DFT results

According to DFT-LDA, Pca2₁ ZrO2 with Y on 12.5% and Mo on 6.25% of the cation sites (at zero stress, single quasirandom Zr26Y4Mo2O64 supercell without domain walls, tensor axes: 1 long axis, 3 along P (P = 0 in fluorite)) (remark: not checked against measurements; uncertain, as one strain is very soft) has a piezoelectric constant d33 of -4.2 pm/V, a piezoelectric constant d31 of -2.0 pm/V, a piezoelectric constant d32 of -3.1 pm/V, a piezoelectric constant d15 of -2.8 pm/V and a piezoelectric constant d24 of 10.4 pm/V.
According to r2SCAN meta-GGA, wurtzite Al0.67Sc0.33N with Ga on 25% of the cation sites (stress-free, one quasi-random Al20Sc16Ga12N48 cell, single domain) (remark: the same calculation in r2SCAN+rVV10 missed its lab check) has a piezoelectric constant d33 of 16.3 pm/V, a piezoelectric constant d31 of -6.1 pm/V, a piezoelectric constant d15 of -2.7 pm/V and a piezoelectric constant d33,f of a clamped film (along c) of 9.38 pm/V.
At the HSE06 hybrid DFT level, Nd-doped wurtzite AlN with Nd on 25% of cation sites (0 GPa, Al36Nd12N48 quasirandom supercell, single configuration, one polar domain) (remark: the same calculation in r2SCAN+rVV10 missed its lab check) shows a piezoelectric constant d33 of 8.6 pm/V, a piezoelectric constant d31 of -4.3 pm/V, a piezoelectric constant d15 of -7.2 pm/V and a piezoelectric constant d33,f of a clamped film (along c) of 5.26 pm/V.
According to r2SCAN+rVV10, wurtzite AlN with B on 8.33% of the cation sites and La on 8.33% of the cation sites (stress-free, one quasi-random Al40B4La4N48 cell, single domain) (remark: this method missed its lab check) has a piezoelectric constant d33 of 7.5 pm/V, a piezoelectric constant d31 of -3.2 pm/V, a piezoelectric constant d15 of -4.8 pm/V and a piezoelectric constant d33,f of a clamped film (along c) of 5.17 pm/V.
According to DFT (PBEsol), wurtzite Al0.67Sc0.33N with 4.17% Mg and 4.17% Ti on the cation sublattice (0 GPa, Al28Sc16Ti2Mg2N48 quasirandom supercell, single configuration, one polar domain) (remark: the same calculation in r2SCAN+rVV10 missed its lab check) has a piezoelectric constant d33 of 42.8 pm/V, a piezoelectric constant d31 of -14.9 pm/V, a piezoelectric constant d15 of -2.3 pm/V and a piezoelectric constant d33,f of a clamped film (along c) of 18.27 pm/V.
At the DFT (PBEsol) level, La–Ce co-doped polar o-phase HfO2 (Pca2_1) with La on 12.5% and Ce on 6.25% of cation sites, compensated by vacancies on 3.12% of O sites (at zero stress, single quasirandom Hf26La4Ce2O62 supercell without domain walls, tensor axes: 1 long axis, 3 along P (P = 0 in fluorite)) (remark: not checked against measurements; the polar phase is strongly distorted) shows a piezoelectric constant d33 of -1.1 pm/V, a piezoelectric constant d31 of -0.9 pm/V, a piezoelectric constant d32 of -1.2 pm/V, a piezoelectric constant d15 of 2.8 pm/V, a piezoelectric constant d24 of 7.6 pm/V and a piezoelectric constant d33,f of a clamped film (along c) of -1.82 pm/V.
At the DFT (PBEsol) level, polar orthorhombic (Pca21) ZrO2 with Ce on 18.8% of the cation sites (at zero stress, single quasirandom Zr26Ce6O64 supercell without domain walls, tensor axes: 1 long axis, 3 along P (P = 0 in fluorite)) (remark: not checked against measurements) shows a piezoelectric constant d33 of -2.5 pm/V, a piezoelectric constant d31 of 0.2 pm/V, a piezoelectric constant d32 of -2.7 pm/V, a piezoelectric constant d15 of -1.0 pm/V, a piezoelectric constant d24 of 11.7 pm/V and a piezoelectric constant d33,f of a clamped film (along c) of -3.41 pm/V.
According to r2SCAN+rVV10, wurtzite AlN with germanium substituted on 12.5% of cation sites and a compensating cation-vacancy concentration of 4.17% of cation sites (0 GPa, Al40Ge6N48 quasirandom supercell, single configuration, one polar domain) (remark: this method missed its lab check) has a piezoelectric constant d33 of 5.3 pm/V, a piezoelectric constant d31 of -2.1 pm/V, a piezoelectric constant d15 of -2.9 pm/V and a piezoelectric constant d33,f of a clamped film (along c) of 4.10 pm/V.
At the HSE06 hybrid DFT level, wurtzite AlN with 12.5% Zn and 4.17% W on the cation sublattice (0 GPa, Al40Zn6W2N48 quasirandom supercell, single configuration, one polar domain) (remark: the same calculation in r2SCAN+rVV10 missed its lab check) shows a piezoelectric constant d33 of 6.5 pm/V, a piezoelectric constant d31 of -2.5 pm/V, a piezoelectric constant d15 of -2.7 pm/V and a piezoelectric constant d33,f of a clamped film (along c) of 4.81 pm/V.
At the r2SCAN+rVV10 level, wurtzite AlN with Sc on 33.3% of the cation sites, with the dopants filling whole columns along c (stress-free, Al32Sc16N48 cell, single domain) shows a piezoelectric constant d33 of 18.7 pm/V, a piezoelectric constant d31 of -6.9 pm/V, a piezoelectric constant d15 of -2.6 pm/V and a piezoelectric constant d33,f of a clamped film (along c) of 10.64 pm/V.
According to r2SCAN+rVV10, wurtzite GaN with Ca on 8.33% of the cation sites and Zr on 8.33% of the cation sites (stress-free, one quasi-random Ga40Ca4Zr4N48 cell, single domain) (remark: this method missed its lab check) has a piezoelectric constant d33 of 5.7 pm/V, a piezoelectric constant d31 of -2.6 pm/V, a piezoelectric constant d15 of -4.2 pm/V and a piezoelectric constant d33,f of a clamped film (along c) of 3.84 pm/V.
At the DFT-LDA level, polar orthorhombic (Pca21) ZrO2 with Mg on 3.12% of the cation sites and W on 3.12% of the cation sites (stress-free, one quasi-random Zr30MgWO64 cell, single domain, axis 1 the long one and 3 along the polarization as counted from fluorite) (remark: not checked against measurements) shows a piezoelectric constant d33 of -3.5 pm/V, a piezoelectric constant d31 of -1.6 pm/V, a piezoelectric constant d32 of -2.7 pm/V, a piezoelectric constant d15 of -2.4 pm/V, a piezoelectric constant d24 of 9.3 pm/V and a piezoelectric constant d33,f of a clamped film (along c) of -4.92 pm/V.
At the r2SCAN meta-GGA level, polar orthorhombic (Pca21) ZrO2 with S on 6.25% of the anion sites (zero stress, Zr32O60S4 supercell, single domain, axis 1 ∥ long axis, axis 3 ∥ P (fluorite reference)) (remark: not checked against measurements) shows a piezoelectric constant d33 of -2.6 pm/V, a piezoelectric constant d31 of -1.1 pm/V, a piezoelectric constant d32 of -5.9 pm/V, a piezoelectric constant d15 of -4.5 pm/V, a piezoelectric constant d24 of 10.0 pm/V and a piezoelectric constant d33,f of a clamped film (along c) of -5.12 pm/V.
According to DFT (PBEsol), w-ZnO:Mg with Mg at 50% of cation sites, filling adjacent (0001) cation layers successively (fully relaxed Zn24Mg24O48 supercell, single-domain) (remark: the same calculation in r2SCAN+rVV10 missed its lab check) has a piezoelectric constant d33 of 17.3 pm/V, a piezoelectric constant d31 of -7.5 pm/V, a piezoelectric constant d15 of -10.5 pm/V and a piezoelectric constant d33,f of a clamped film (along c) of 8.79 pm/V.
According to DFT (PBEsol), wurtzite AlN with germanium substituted on 18.8% of cation sites and a compensating cation-vacancy concentration of 6.25% of cation sites (0 GPa, Al36Ge9N48 quasirandom supercell, single configuration, one polar domain) (remark: the same calculation in r2SCAN+rVV10 missed its lab check) has a piezoelectric constant d33 of 6.7 pm/V, a piezoelectric constant d31 of -2.9 pm/V, a piezoelectric constant d15 of -3.4 pm/V and a piezoelectric constant d33,f of a clamped film (along c) of 4.99 pm/V.
At the r2SCAN+rVV10 level, polar orthorhombic (Pca21) ZrO2 with Sn on 6.25% of the cation sites (at zero stress, single quasirandom Zr30Sn2O64 supercell without domain walls, tensor axes: 1 long axis, 3 along P (P = 0 in fluorite)) (remark: not checked against measurements) shows a piezoelectric constant d33 of -3.4 pm/V, a piezoelectric constant d31 of -5.3 pm/V, a piezoelectric constant d32 of -2.9 pm/V, a piezoelectric constant d15 of -4.4 pm/V, a piezoelectric constant d24 of 7.0 pm/V and a piezoelectric constant d33,f of a clamped film (along c) of -5.62 pm/V.
At the HSE06 hybrid DFT level, Pca2₁ HfO2 with In on 12.5% and Ta on 12.5% of the cation sites (at zero stress, single quasirandom Hf24In4Ta4O64 supercell without domain walls, tensor axes: 1 long axis, 3 along P (P = 0 in fluorite)) (remark: not checked against measurements) shows a piezoelectric constant d33 of -2.2 pm/V, a piezoelectric constant d31 of -9.0 pm/V, a piezoelectric constant d32 of -0.7 pm/V, a piezoelectric constant d15 of -6.1 pm/V, a piezoelectric constant d24 of 5.1 pm/V and a piezoelectric constant d33,f of a clamped film (along c) of -4.13 pm/V.
According to r2SCAN+rVV10, Yb-doped wurtzite GaN with Yb on 16.7% of cation sites (0 GPa, Ga40Yb8N48 quasirandom supercell, single configuration, one polar domain) (remark: this method missed its lab check) has a piezoelectric constant d33 of 7.0 pm/V, a piezoelectric constant d31 of -3.1 pm/V, a piezoelectric constant d15 of -4.0 pm/V and a piezoelectric constant d33,f of a clamped film (along c) of 4.51 pm/V.
According to HSE06 hybrid DFT, wurtzite GaN with Lu on 25% of the cation sites (stress-free, one quasi-random Ga36Lu12N48 cell, single domain) (remark: the same calculation in r2SCAN+rVV10 missed its lab check) has a piezoelectric constant d33 of 9.3 pm/V, a piezoelectric constant d31 of -3.9 pm/V, a piezoelectric constant d15 of -3.5 pm/V and a piezoelectric constant d33,f of a clamped film (along c) of 5.82 pm/V.
At the DFT-LDA level, wurtzite AlN with 4.17% Zn and 4.17% Ge on the cation sublattice (0 GPa, Al44Zn2Ge2N48 quasirandom supercell, single configuration, one polar domain) (remark: the same calculation in r2SCAN+rVV10 missed its lab check) shows a piezoelectric constant d33 of 5.6 pm/V, a piezoelectric constant d31 of -2.4 pm/V, a piezoelectric constant d15 of -3.3 pm/V and a piezoelectric constant d33,f of a clamped film (along c) of 4.20 pm/V.
At the r2SCAN+rVV10 level, wurtzite Al0.75Sc0.25N with Zn on 2.08% of the cation sites and Si on 2.08% of the cation sites (stress-free, one quasi-random Al34Sc12SiZnN48 cell, single domain) (remark: this method missed its lab check) shows a piezoelectric constant d33 of 13.6 pm/V, a piezoelectric constant d31 of -5.1 pm/V, a piezoelectric constant d15 of -2.8 pm/V and a piezoelectric constant d33,f of a clamped film (along c) of 8.40 pm/V.
According to DFT-LDA, polar orthorhombic (Pca21) ZrO2 with uncompensated vacancies on 1.56% of the O sites (stress-free, Zr32O63 cell, single domain, axis 1 the long one and 3 along the polarization as counted from fluorite) (remark: not checked against measurements) has a piezoelectric constant d33 of -4.6 pm/V, a piezoelectric constant d31 of -0.2 pm/V, a piezoelectric constant d32 of -2.8 pm/V, a piezoelectric constant d15 of -1.8 pm/V, a piezoelectric constant d24 of 8.8 pm/V and a piezoelectric constant d33,f of a clamped film (along c) of -5.67 pm/V.
At the HSE06 hybrid DFT level, wurtzite AlN with 12.5% Sr and 12.5% Si on the cation sublattice (0 GPa, Al36Sr6Si6N48 quasirandom supercell, single configuration, one polar domain) (remark: the same calculation in r2SCAN+rVV10 missed its lab check) shows a piezoelectric constant d33 of 4.6 pm/V, a piezoelectric constant d31 of -2.0 pm/V, a piezoelectric constant d15 of -3.9 pm/V and a piezoelectric constant d33,f of a clamped film (along c) of 3.33 pm/V.
At the HSE06 hybrid DFT level, polar orthorhombic (Pca21) ZrO2 with S on 3.12% of the anion sites (zero stress, Zr32O62S2 supercell, single domain, axis 1 ∥ long axis, axis 3 ∥ P (fluorite reference)) (remark: not checked against measurements) shows a piezoelectric constant d33 of -2.3 pm/V, a piezoelectric constant d31 of -3.5 pm/V, a piezoelectric constant d32 of -3.0 pm/V, a piezoelectric constant d15 of -3.6 pm/V, a piezoelectric constant d24 of 8.5 pm/V and a piezoelectric constant d33,f of a clamped film (along c) of -4.30 pm/V.